Simulation summary

BaCuZnAs2 (I-4m2)
functional: r²SCAN+rVV10
ρ: 6.44 g/cm3
decomposition energy (negative if stable): 41 meV per atom
E_coh per atom: 3.53 eV/atom
density of states at the Fermi energy: 0.38 per eV per atom

NbRbS2 (R3m, No. 160)
functional: r²SCAN+rVV10
ρ: 4.82 g/cm3
decomposition energy (negative if stable): 27 meV per atom
E_coh per atom: 4.82 eV/atom